Computed values

| crystal | system | method | remark | zero-point correction to the activation barrier (from the adsorbed state) [eV] |
|---|---|---|---|---|
| α-cristobalite SiO2(101) with 4.9 single silanols per nm² | etch step (*O)SiF3 + HCl(g) + H2O(g) → *OH + H2O(g) + SiClF3(g) (HCl breaking the last Si-O back bond, with H2O as the proton's relay; once the site has reacted with 2 HF), 1.63 nm² cell | r2SCAN+rVV10 | a proton is already shared or passed in the adsorbed state; the saddle covers only a later part of the step; the saddle may be that of another motion | -0.05 |